Calculated properties

formula; method; remark; reaction energy at infinite separation of the adsorbed species [eV]
H loss from cyclo[C(CHC)CHCHCHCH]* to the surface, giving cyclo[C(CHC)CCHCHCH]* + H*, on Ru(0001); optB88-vdW//rev-vdW-DF2; not checked against measurements; 0.67